First-principles data

Within MACE-MPA-0 (machine-learned potential), Mo₃PtSe₈ (R3̄) is found to have an E_form of -0.25 eV atom⁻¹.
Zr₃N₄ (R3̄m) was studied in vdW-DF-cx (remark: doubtful: it includes the strain energy of another functional's geometry), where its E_form equals -1.73 eV atom⁻¹.
Within BEEF-vdW, FeIr2Cd3 (P4/mmm) (remark: not the ground state) is found to have an E_form of 0.34 eV atom⁻¹.
Within DFT (PBEsol), HfNiCuIn (F4̄3m) is found to have an E_form of -0.35 eV atom⁻¹.
LaLuCu2O2Se2 (P4mm) was studied in r²SCAN+D4, where its E_form equals -2.18 eV atom⁻¹.
Rb₂PbCd₂Se₄ (C2/m) was studied in r2SCAN meta-GGA, where its E_form equals -0.99 eV atom⁻¹.
PdNi₂Al₃ (P4/mmm) was studied in rev-vdW-DF2, where its E_form equals -0.73 eV atom⁻¹.
CsRhTe₂ (R3̄m) was studied in BEEF-vdW, where its E_form equals -0.58 eV atom⁻¹.
Within DFT-LDA, Li₂CdSnSe₂Te₂ (C2) is found to have an E_form of -0.63 eV atom⁻¹.
SrCa3S4 (Cmmm) was studied in DFT-LDA (remark: doubtful: it includes the strain energy of another functional's geometry), where its E_form equals -2.31 eV atom⁻¹.
Within optB88-vdW, MgSiF₆ (Fm3̄m) is found to have an E_form of -3.40 eV atom⁻¹.
Within r2SCAN meta-GGA, CaAgCdSi₂ (I4̄m2) is found to have an E_form of -0.28 eV atom⁻¹.
Within HSE06 hybrid DFT, Sc2MoGa3 (R-3m) is found to have an E_form of -0.53 eV atom⁻¹.
Within RPA@r²SCAN, LiTiRhSn (F4̄3m) is found to have an E_form of -0.73 eV atom⁻¹.
Within DFT (PBEsol), TiPtSi (P6̄2m) is found to have an E_form of -1.03 eV atom⁻¹.
Within r²SCAN+SOC, LaYPtZn (Amm2) is found to have an E_form of -0.79 eV atom⁻¹.
Within optB88-vdW, Nb₄Rh₄Sn₃Sb (P4̄3m) is found to have an E_form of -0.44 eV atom⁻¹.
Hf2AlSi2 (Immm) was studied in DFT (PBEsol), where its E_form equals -0.70 eV atom⁻¹.
Y3LuO6 (P3m1) was studied in MACE-MPA-0 (machine-learned potential), where its E_form equals -3.67 eV atom⁻¹.
Within rMS-RPBEl, BaSc₂Y (P4/mmm) (remark: doubtful: it includes the strain energy of another functional's geometry) is found to have an E_form of 0.26 eV atom⁻¹.
Within DFT (PBEsol), Ca₂SnSeS₂ (C2) is found to have an E_form of -1.57 eV atom⁻¹.
Within DFT (PBEsol), Ba2BN2I (R-3m) is found to have an E_form of -1.39 eV atom⁻¹.
ZrPbS₃Se (Cmc2₁) was studied in HSE06+D3(BJ), where its E_form equals -1.05 eV atom⁻¹.
ReCoB2 (Amm2) was studied in BLYP (remark: doubtful: it includes the strain energy of another functional's geometry), where its E_form equals -0.06 eV atom⁻¹.
In₂AlBSb₄ (Amm2) was studied in mBEEF, where its E_form equals 0.08 eV atom⁻¹.
rutile RuO₂ was studied in HSE06 hybrid DFT (remark: doubtful: it includes the strain energy of another functional's geometry), where its E_form equals -0.98 eV atom⁻¹. As measured, it has a formation enthalpy of -72.8 kcal/mol (298 K).
Within AM05, Cd₃HgS₃Se (Pm) is found to have an E_form of -0.47 eV atom⁻¹.
Nb₅Ru (P4/mmm) was studied in mBEEF, where its E_form equals -0.16 eV atom⁻¹.
NbRuIrCu (Pmmm) was studied in vdW-DF-C09, where its E_form equals -0.22 eV atom⁻¹.
Within PET-OMat-S (machine-learned potential), InCdAs2 (P2/m) is found to have an E_form of 0.04 eV atom⁻¹.
Within SCAN+rVV10, In2AlGa3P6 (P1) is found to have an E_form of -0.44 eV atom⁻¹.
NaIrSe₂ (R3m) was studied in r2SCAN meta-GGA, where its E_form equals -0.72 eV atom⁻¹.